First-principles data

At the r2SCAN level, trigonal AlInTeO₆ [P-31c] shows an avg. Bader vol. (In) of 11.7 Å^3, an avg. Bader vol. (Al) of 3.1 Å^3, an avg. Bader vol. (Te) of 8.3 Å^3 and an avg. Bader vol. (O) of 12.7 Å^3.